Computed values

r²SCAN+U run on Ba10Mg2Al2OsTa2W3O30 (Immm) finished: formation enthalpy = -3.0 eV/atom
r2SCAN meta-GGA run on Zn2SbI (I-42d, No. 122) finished: formation enthalpy = -0.3 eV/atom
r2SCAN meta-GGA run on NaLiBaMgP2 (Pmc21) finished: formation enthalpy = -0.9 eV/atom
r²SCAN+rVV10 run on Li2BaSiTe4 (I-42m, No. 121) finished: formation enthalpy = -1.0 eV/atom
r2SCAN meta-GGA run on Hf11C8Cl6 (P3m1, No. 156) finished: formation enthalpy = -1.4 eV/atom
r2SCAN meta-GGA run on ZrAsTe (Immm, No. 71) finished: formation enthalpy = -1.0 eV/atom
r2SCAN meta-GGA run on AlHf4N3 (P6_3/mmc, No. 194) finished: formation enthalpy = -1.5 eV/atom
r²SCANh run on Zn3Te2S (P2_1, No. 4) finished: formation enthalpy = -0.7 eV/atom
r²SCAN+rVV10 run on BaSrPH (P2_1/c, No. 14) finished: formation enthalpy = -1.1 eV/atom
HSE06+D3 run on BF3 (P-1, No. 2) finished: formation enthalpy = -2.9 eV/atom
HSE06 hybrid DFT run on Ba3Ga3N5 (C2/c) finished: formation enthalpy = -0.6 eV/atom
r2SCAN meta-GGA run on La2BiV3O12 (C2/c, No. 15) finished: formation enthalpy = -2.9 eV/atom
r²SCAN+rVV10 run on Tl3AlSi2Te6 (P-31c) finished: formation enthalpy = -0.3 eV/atom
DFT (PBEsol) run on Sc5Se4 (R-3m, No. 166) finished: formation enthalpy = -1.5 eV/atom
r²SCAN+rVV10 run on TlScSe2 (R-3m, No. 166) finished: formation enthalpy = -1.5 eV/atom
r²SCAN+rVV10 run on GeAsSe (P-3m1, No. 164) finished: formation enthalpy = -0.2 eV/atom